Q: What does r²SCAN give for Al₂MnW [No. 99]?
A: The 5d-projected local density of states at the Fermi level per eV per tungsten atom is 0.40, the 3d-projected local density of states at the Fermi level per eV per manganese atom is 0.42 and the 3p-projected local density of states at the Fermi level per eV per aluminum atom is 0.042.

Q: What does r²SCAN give for Sn₂Ni₄Sr [No. 140]?
A: The 4d-projected local density of states at the Fermi level per eV per strontium atom is 0.37, the 3d-projected local density of states at the Fermi level per eV per nickel atom is 0.72, the 5s-projected local density of states at the Fermi level per eV per tin atom is 0.052 and the 5p-projected local density of states at the Fermi level per eV per tin atom is 0.44.

Q: What does r²SCAN give for MoV [No. 65]?
A: The 3d-projected local density of states at the Fermi level per eV per vanadium atom is 0.99 and the 4d-projected local density of states at the Fermi level per eV per molybdenum atom is 0.39.

Q: What does r²SCAN give for Ga₂Ni₆Ho₃ [No. 229]?
A: The 5d-projected local density of states at the Fermi level per eV per holmium atom is 0.68, the 3d-projected local density of states at the Fermi level per eV per nickel atom is 0.42, the 4s-projected local density of states at the Fermi level per eV per gallium atom is 0.041 and the 4p-projected local density of states at the Fermi level per eV per gallium atom is 0.61.

Task: estimate the r²SCAN result for Ga₂IrEu [No. 63].
Answer: 5d-projected local density of states at the Fermi level per eV per europium atom 0.44, 4f-projected local density of states at the Fermi level per eV per europium atom 1.03, 5d-projected local density of states at the Fermi level per eV per iridium atom 0.48, 4s-projected local density of states at the Fermi level per eV per gallium atom 0.047 and 4p-projected local density of states at the Fermi level per eV per gallium atom 0.43

Task: estimate the r²SCAN result for Sn₂Pd₃Sc [No. 65].
Answer: 3d-projected local density of states at the Fermi level per eV per scandium atom 0.56, 4d-projected local density of states at the Fermi level per eV per palladium atom 0.18, 5s-projected local density of states at the Fermi level per eV per tin atom 0.14 and 5p-projected local density of states at the Fermi level per eV per tin atom 0.37

Task: estimate the r²SCAN result for Pt₉PdSc₂ [No. 123].
Answer: 3d-projected local density of states at the Fermi level per eV per scandium atom 0.23, 4d-projected local density of states at the Fermi level per eV per palladium atom 0.88 and 5d-projected local density of states at the Fermi level per eV per platinum atom 0.97

Q: What does r²SCAN give for zeta′-SnAu₅?
A: The 5d-projected local density of states at the Fermi level per eV per gold atom is 0.082, the 5s-projected local density of states at the Fermi level per eV per tin atom is 0.083 and the 5p-projected local density of states at the Fermi level per eV per tin atom is 0.37.

Q: What does r²SCAN give for Pt₆Ni₅Mn [No. 65]?
A: The 3d-projected local density of states at the Fermi level per eV per manganese atom is 0.27, the 3d-projected local density of states at the Fermi level per eV per nickel atom is 1.24 and the 5d-projected local density of states at the Fermi level per eV per platinum atom is 0.50.

Task: estimate the r²SCAN result for Zr2IrAu [Amm2].
Answer: 4d-projected local density of states at the Fermi level per eV per zirconium atom 0.68, 5d-projected local density of states at the Fermi level per eV per iridium atom 0.30 and 5d-projected local density of states at the Fermi level per eV per gold atom 0.073

Task: estimate the r²SCAN result for Pt₄Sc₃Y [No. 123].
Answer: 4d-projected local density of states at the Fermi level per eV per yttrium atom 0.46, 3d-projected local density of states at the Fermi level per eV per scandium atom 0.54 and 5d-projected local density of states at the Fermi level per eV per platinum atom 0.23

Task: estimate the r²SCAN result for Al₂Ga₆Mg [No. 15].
Answer: 4s-projected local density of states at the Fermi level per eV per gallium atom 0.069, 4p-projected local density of states at the Fermi level per eV per gallium atom 0.24 and 3p-projected local density of states at the Fermi level per eV per aluminum atom 0.16

Q: What does r²SCAN give for Au₂USi₂ [No. 129]?
A: The 6d-projected local density of states at the Fermi level per eV per uranium atom is 0.44, the 5f-projected local density of states at the Fermi level per eV per uranium atom is 0.79, the 5d-projected local density of states at the Fermi level per eV per gold atom is 0.098 and the 3p-projected local density of states at the Fermi level per eV per silicon atom is 0.24.

Task: estimate the r²SCAN result for In₂FeLa [No. 63].
Answer: 5d-projected local density of states at the Fermi level per eV per lanthanum atom 0.67, 4f-projected local density of states at the Fermi level per eV per lanthanum atom 0.044, 3d-projected local density of states at the Fermi level per eV per iron atom 0.54, 5s-projected local density of states at the Fermi level per eV per indium atom 0.014 and 5p-projected local density of states at the Fermi level per eV per indium atom 0.26

Q: What does r²SCAN give for Cu₂Ir₃Mg₃B [No. 189]?
A: The 5d-projected local density of states at the Fermi level per eV per iridium atom is 0.46, the 3d-projected local density of states at the Fermi level per eV per copper atom is 0.15 and the 2p-projected local density of states at the Fermi level per eV per boron atom is 0.28.

Q: What does r²SCAN+rVV10 give for SnAg₂Te₃ [No. 43]?
A: The 4d-projected local density of states at the Fermi level per eV per silver atom is 0.003, the 5s-projected local density of states at the Fermi level per eV per tin atom is 0.00, the 5p-projected local density of states at the Fermi level per eV per tin atom is 0.001, the 5s-projected local density of states at the Fermi level per eV per tellurium atom is 0.00 and the 5p-projected local density of states at the Fermi level per eV per tellurium atom is 0.008.